{"compound": "clean m-ZrO2(-111)", "system": "surface Zr atom (bonded to 6 O, and to Cl of the adsorbate; 1.3 Å below the adsorbate-free surface's top heavy atom; one of 3 alike) beside reacted SiH2Cl2 (split into ClH2Si (on O and Zr) and Cl (on Zr)), coverage 0.75 per nm²", "method": "r2SCAN ΔSCF on r2SCAN+rVV10 geometries", "remark": "its lab check passed, but had no case like this; its calibration, in a metal, may not carry over; other products may be lower; less sure for a transition metal in a compound", "BE(Zr 3d5/2) relative to E_vac of the surface prior to adsorption (single-line experimental calibration) [eV]": 186.80}
{"compound": "3C-SiC (F-43m) with Ge on 1.56% of the Si sites (7.6×10²⁰ cm⁻³)", "system": "periodic array of neutral dopants, at the undoped r2SCAN lattice, no spin-orbit coupling", "method": "LAK on r2SCAN geometries", "remark": "not checked against measurements", "ratio of free-carrier concentration in the host bands to dopant concentration": 0.00}
{"compound": "GaS(g) + e⁻ → Ga(g) + S⁻(g)", "method": "B2GP-PLYP-D3(BJ)//ωB97X-D3(BJ)", "remark": "not checked against measurements", "0 K thermochemical threshold energy [eV]": 1.56}
{"compound": "amorphous InGaZnO4 of low density (5.24 g/cm³)", "system": "O vacancy holding two H (charge +1; as two H on metals; the missing O was bonded to 2 In and 2 Zn; nearest metals In at 2.0 Å, In at 2.2 Å, Zn at 2.2 Å, Zn at 2.3 Å and Ga at 3.4 Å)", "method": "LAK on r2SCAN geometries", "remark": "not checked against measurements; a learned potential made the glass; this form is never the stable one in HSE06", "overall ESR hyperfine broadening from In, Ga and H nuclei (standard deviation σ) [mT]": 13.9, "rms width of the whole ESR spectrum from In, Ga and H hyperfine coupling with the dominant nucleus omitted [mT]": 8.8, "spin participation number divided by the number of atoms in the cell (N ≈ 170)": 0.059}
{"compound": "gas-phase EI fragmentation pathway GaFBr2 + e⁻ → GaBr2 + F⁺ + 2e⁻", "method": "PBE0-D3(BJ)//ωB97X-D3(BJ)", "remark": "not checked against measurements", "0 K thermochemical threshold energy [eV]": 22.36}
{"compound": "low-cristobalite SiO2 (101) facet terminated by single silanols at 4.9/nm²", "system": "Cl atom (in Cl4H2NSi2; bonded to Si; Cl-Si 2.05 Å) of the adsorbed product of the step O-Si(SiCl3)Cl2* + NH3 → O-Si(SiCl3)Cl(NH2)* + HCl (earlier: Si2Cl6 binds at O-H and loses Cl as HCl; SiCl3 = trichlorosilyl), coverage 0.61 per nm²", "method": "PBEsol ΔSCF on r2SCAN+rVV10 geometries", "remark": "not checked against measurements; the product may have lower forms", "Cl 2p3/2 CLS vs. Si-bonded Cl in gas-phase Si2Cl6 [eV]": -0.75}
{"compound": "amorphous In-Ga-Zn-O (In:Ga:Zn = 1:2:1)", "system": "Ga atom (neighbours O at 1.80, 1.90, 1.92, 2.02 and 2.20 Å; H at 2.19 Å; nearest metal In at 2.99 Å; 2.19 Å from the defect) at interstitial H (charge 0; as H on metal; nearest metals Zn at 1.8 Å, Ga at 2.2 Å, In at 3.2 Å, In at 3.3 Å and Ga at 3.3 Å)", "method": "LAK on r2SCAN geometries", "remark": "a learned potential made the glass; the structure isn't a minimum in HSE06; this form is never the stable one in HSE06", "s-channel spin population in the atom's projector augmented-wave sphere [electrons]": -0.006, "α minus β p-electron population in the atom's PAW sphere [electrons]": -0.003, "l = 2 spin population in the atom's PAW augmentation sphere [electrons]": 0.010}
{"compound": "electron ionization of gaseous SiO with loss of a neutral oxygen atom to leave Si⁺ + 2e⁻", "method": "r2SCAN-D4//ωB97X-D3(BJ)", "remark": "not checked against measurements", "0 K thermochemical threshold energy [eV]": 16.33}
{"compound": "dissociative (e, 2e) ionisation of an isolated Sr(allyl) molecule into allyl⁺ and atomic strontium", "method": "ωB97M-V//ωB97X-D3(BJ)", "remark": "not checked against measurements", "0 K thermochemical threshold energy [eV]": 9.46}
{"compound": "EtSH adsorbed on amorphous Si3N4 with 4.3 NH2 and 4.3 NH per nm²", "system": "coverage 0.86 per nm², intact", "method": "RPA+rSE@PBEsol//r2SCAN+rVV10", "remark": "not checked against measurements; one small patch, and a learned potential made the glass; the surface is metastable, as it has a lower form", "electronic adsorption energy ΔE_ads, exothermic negative [eV]": -0.59}
{"compound": "C2H2 adsorbed on Al/Ir-terminated IrAl(110)", "method": "r2SCAN+rVV10//rev-vdW-DF2", "remark": "the same calculation in rev-vdW-DF2 missed its lab check on binding energies", "ΔG_ads (harmonic approximation, 200 °C, 10 Pa) [eV]": -1.82, "ΔG_ads (harmonic approximation, 300 °C, 10 Pa) [eV]": -1.56, "ΔG_ads (harmonic approximation, 400 °C, 10 Pa) [eV]": -1.30}
{"compound": "monoclinic P21/c HfO2 with 6.25% cation-site La doping and 1.56% of O sites vacant for charge compensation", "system": "clamped to the polar phase's (001) plane at -2% biaxial strain, in its own lowest orientation, one quasi-random Hf30La2O63 cell", "method": "r2SCAN+rVV10", "cell volume normalized per cation site [Å3]": 33.75, "in-plane film stress, averaged over the two in-plane directions (tensile > 0) [GPa]": -9.3}